BLYP predicts that neutral Ta_Pb in rhombohedral lead aluminum tantalum oxide Pb2AlTaO6 (R-3) (40-atom supercell, elemental reference states) (remark: doubtful: it includes the strain energy of another functional's geometry) has a formation energy E_f of 2.51 eV. HSE06 predicts that Sb_Cd in tetragonal ordered Mg0.4Cd0.2Zn0.4O (I-4m2) (1 out of 5) has a calculated largest eigenvalue gap in the neighborhood of the Fermi level of 2.018 eV and a calculated electronic gap between occupied and empty levels of 0.000 eV. SevenNet-l3i5 (machine-learned potential) predicts that Ti_Zr (site 2 of 3) in tetragonal Zr3Al2 intermetallic (P4_2/mnm) (1 out of 24) has a ΔE_sub of -0.01 eV. EAM (force field) predicts that the (100) surface of TaPt4 (I4/m) (12.5 Å film) has a surface energy per unit area of 2.34 J/m2. r2SCAN predicts that Be_Mg (4-fold site) in trigonal magnesium niobium oxide Mg3Nb6O11 (P-3m1) (1 out of 9) has a ΔE_sub of 1.40 eV. r2SCAN gives the (001) surface of Pd8CuGe2 (Immm) (17.2 Å film) an electronic density of states near the Fermi level (within about 0.2 eV) of 0.440 states/eV per atom. HSE06 gives triclinic AgAlClBr3 (P1) (remark: doubtful: the cell may not be fully relaxed) a volume of 34.8 Å³/atom. r²SCAN-L gives AgSn2Bi (Cmcm) (remark: doubtful: it includes the strain energy of another functional's geometry) an E_f of 0.16 eV atom⁻¹. r²SCAN+SOC gives the (100) surface plane of monoclinic Pd2Au3Sn2 intermetallic (C2/m) (slab thickness = 9.2 Å) a work function of 4.60 eV. PBEsol predicts that the (010) surface plane of monoclinic sodium thallium arsenide Na2TlAs (P2_1/m) (slab thickness = 11.3 Å) has a surface energy per unit area of 0.40 J/m2. PBEsol predicts that Y2Sb (P4/nmm) has an electronic density of states near the Fermi level (within about 0.2 eV) of 0.787 states/eV per atom. PBEsol gives CdSnO3 (R-3c) a volume of 12.3 Å³/atom. N12 gives the (110) surface of Li2UBr6 (C2/m) (11.3 Å film) a maximum local spin moment of 2.101 μB. rVV10 gives Sb substituting for Te (site 1 of 4) in WTiMo2Te8 (P-6m2) (1 in 24) an electronic density of states near the Fermi level (within about 0.4 eV) of 0.403 states/eV per atom. HSE06 gives rhombohedral barium platinum silicide Ba2PtSi (R3m) an electronic density of states near the Fermi level (within about 0.2 eV) of 0.499 states/eV per atom and a Fermi velocity averaged over the Fermi surface of 3.462 10⁵ m/s. HISS+SOC predicts that the (100) surface plane of monoclinic AgTeI (C2/m) (slab thickness = 10.9 Å) has an E_vac − E_CBM of 5.01 eV.